1. CaCuF6 (C2/m): r²SCAN shifted to the HSE06 gap computed onset energy in excess of the band gap Eg 0.13 eV, photon energy hν at the 10 per micron onset of direct absorption 2.58 eV, absorption coefficient at 589 nm from direct transitions 3.4 per μm, ideal PCE at 0.5 μm absorber thickness (direct transitions only) 17.5 %
2. Sr₂W₃O₁₀ (C2/m): r²SCAN+U shifted to the HSE06 gap computed onset energy in excess of the band gap Eg 0.20 eV, photon energy hν at the 10 per micron onset of direct absorption 2.87 eV, absorption coefficient at 589 nm from direct transitions 3.8 per μm, ideal PCE at 0.5 μm absorber thickness (direct transitions only) 20.9 %
3. PuSn2F8 (C2/m): r²SCAN+rVV10 shifted to the HSE06 gap computed onset energy in excess of the band gap Eg 0.15 eV, photon energy hν at the 10 per micron onset of direct absorption 2.89 eV, absorption coefficient at 589 nm from direct transitions 0.39 per μm, ideal PCE at 0.5 μm absorber thickness (direct transitions only) 18.4 %
4. LaCuSnS3 (Pnma): r²SCAN shifted to the HSE06 gap computed onset energy in excess of the band gap Eg 0.04 eV, photon energy hν at the 10 per micron onset of direct absorption 2.60 eV, absorption coefficient at 589 nm from direct transitions 2.2 per μm, ideal PCE at 0.5 μm absorber thickness (direct transitions only) 25.5 %
5. CsSrCo₂Br₈ (P1̄): r²SCAN+U+rVV10 shifted to the HSE06 gap computed onset energy in excess of the band gap Eg 0.00 eV, photon energy hν at the 10 per micron onset of direct absorption 3.82 eV, absorption coefficient at 589 nm from direct transitions 7.5 per μm, ideal PCE at 0.5 μm absorber thickness (direct transitions only) 30.5 %
6. C₁₆H₇CuN₉ (P1̄): r²SCAN+rVV10 shifted to the HSE06 gap computed onset energy in excess of the band gap Eg 0.01 eV, photon energy hν at the 10 per micron onset of direct absorption 4.69 eV, absorption coefficient at 589 nm from direct transitions 0.00 per μm, ideal PCE at 0.5 μm absorber thickness (direct transitions only) 7.1 %
7. Dy₃NS₃ (Pnma): r²SCAN shifted to the HSE06 gap (remark: 4f levels left out) computed onset energy in excess of the band gap Eg 0.53 eV, photon energy hν at the 10 per micron onset of direct absorption 3.48 eV, absorption coefficient at 589 nm from direct transitions 0.00 per μm, ideal PCE at 0.5 μm absorber thickness (direct transitions only) 6.8 %
8. NaTl₂In₃Br₆ (C2/m): r²SCAN+rVV10 shifted to the HSE06 gap computed onset energy in excess of the band gap Eg 0.04 eV, photon energy hν at the 10 per micron onset of direct absorption 3.15 eV, absorption coefficient at 589 nm from direct transitions 0.00 per μm, ideal PCE at 0.5 μm absorber thickness (direct transitions only) 12.5 %
9. Cs₄La₃NpS₈ (R3̄m): r²SCAN+rVV10 shifted to the HSE06 gap computed onset energy in excess of the band gap Eg 0.09 eV, photon energy hν at the 10 per micron onset of direct absorption 4.05 eV, absorption coefficient at 589 nm from direct transitions 1.9 per μm, ideal PCE at 0.5 μm absorber thickness (direct transitions only) 21.3 %
10. TbY₄N₅ (I4/mmm): r²SCAN shifted to the HSE06 gap (remark: 4f levels left out) computed onset energy in excess of the band gap Eg 0.36 eV, photon energy hν at the 10 per micron onset of direct absorption 1.54 eV, absorption coefficient at 589 nm from direct transitions 19 per μm, ideal PCE at 0.5 μm absorber thickness (direct transitions only) 24.1 %
11. CuVS2 (R3m): r²SCAN shifted to the HSE06 gap computed onset energy in excess of the band gap Eg 0.07 eV, photon energy hν at the 10 per micron onset of direct absorption 1.50 eV, absorption coefficient at 589 nm from direct transitions 32 per μm, ideal PCE at 0.5 μm absorber thickness (direct transitions only) 31.1 %
12. La₃BSe₆ (Cmc2₁): r²SCAN+rVV10 shifted to the HSE06 gap computed onset energy in excess of the band gap Eg 0.34 eV, photon energy hν at the 10 per micron onset of direct absorption 3.25 eV, absorption coefficient at 589 nm from direct transitions 0.00 per μm, ideal PCE at 0.5 μm absorber thickness (direct transitions only) 10.7 %